First-principles data

compound & space group & functional & remark & result & measured \\
\hline
scandium(III) telluride (Sc2Te3) & Fddd, no. 70 & GW (G0W0@HSE06) & - & calculated min. direct gap 1.06 eV; quasi-particle pole strength at the valence band top 0.79; quasiparticle residue at the bottom of the conduction band 0.76 & - \\
Ba2YCo2F11 & P32 & HSE06 & - & calculated min. direct gap 5.20 eV & - \\
C9H12BrN3O4S & P-1, no. 2 & HSE06 & - & calculated min. direct gap 3.58 eV; calculated electronic band gap Eg with SOC included 3.52 eV & - \\
C6H15Cl2N & P-1, no. 2 & HSE06 & - & calculated min. direct gap 6.09 eV; calculated electronic band gap Eg with SOC included 6.07 eV & - \\
AgSeCl5 & C2/c, no. 15 & HSE06 & - & calculated min. direct gap 2.69 eV; calculated electronic band gap Eg with SOC included 2.53 eV & - \\
C13H12Cl2O6Zn & P-1, no. 2 & HSE06 & - & calculated min. direct gap 3.43 eV; calculated electronic band gap Eg with SOC included 3.38 eV & - \\
Cs2SiSe2S & C2/m, no. 12 & HSE06 & - & calculated min. direct gap 3.69 eV; calculated electronic band gap Eg with SOC included 3.60 eV & - \\
Na3Sr2NbSe6 & C2/m, no. 12 & HSE06 & - & calculated min. direct gap 1.60 eV; calculated electronic band gap Eg with SOC included 1.29 eV; calculated Eg^dir (with SOC) 1.44 eV & - \\
BaSbTe3 & P2_12_12_1, no. 19 & HSE06 & - & calculated min. direct gap 0.85 eV; calculated electronic band gap Eg with SOC included 0.55 eV; calculated Eg^dir (with SOC) 0.70 eV & - \\
C16H18O6 & P-1 & HSE06 & - & calculated min. direct gap 3.27 eV; calculated electronic band gap Eg with SOC included 3.07 eV & - \\
C24H26Cl14N4Si & C2/m, no. 12 & r²SCAN+rVV10 & - & calculated min. direct gap 2.93 eV & - \\
calcium ferrite (CaFe2O4) & Pnma, no. 62 & HSE06 & - & calculated min. direct gap 2.80 eV & band gap = 1.9 eV (orthorhombic) \\
yttrium thiophosphate (YPS4) & P-1, no. 2 & HSE06 & - & calculated min. direct gap 3.15 eV; calculated electronic band gap Eg with SOC included 3.05 eV & - \\
Ba2La2MgTi3O12 & P-3, no. 147 & HSE06 & - & calculated min. direct gap 3.47 eV; calculated electronic band gap Eg with SOC included 3.44 eV & - \\
Fr2Li2CoO4 & P-1, no. 2 & HSE06 & - & calculated min. direct gap 3.24 eV; calculated electronic band gap Eg with SOC included 3.21 eV & - \\
TlTmGeCl6 & P312, no. 149 & HSE06 & 4f levels left out & calculated min. direct gap 4.79 eV; calculated electronic band gap Eg with SOC included 4.40 eV; calculated Eg^dir (with SOC) 4.63 eV & - \\